Calculations on a platinum substitutional in Si (charge +1, spin 1/2, about C3v symmetry, nucleus: Si with 4 Si at 2.35 to 2.37 Å, 7.79 Å from the atom with the most spin, mean of 3 alike) with PBEsol on HSE06 geometries (remark: the isotropic part lacks core polarization) yield an isotropic ²⁹Si hyperfine coupling a of -11.5 MHz and an axial ²⁹Si hyperfine coupling b (A∥ = a + 2b) of -1.99 MHz.
Calculations on Mg on Si's site next to a vacancy of C in 4H-SiC in P63mc (4H polytype, charge -1, spin 1/2, on the hexagonal site of C and the quasi-cubic site of Si, about Cs symmetry, nucleus: Si with 4 C at 1.88 to 1.89 Å, 3.03 Å from the atom with the most spin, mean of 2 alike) with PBEsol on HSE06 geometries (remark: the isotropic part lacks core polarization) yield an isotropic ²⁹Si hyperfine coupling a of -22.3 MHz and an axial ²⁹Si hyperfine coupling b (A∥ = a + 2b) of -1.81 MHz.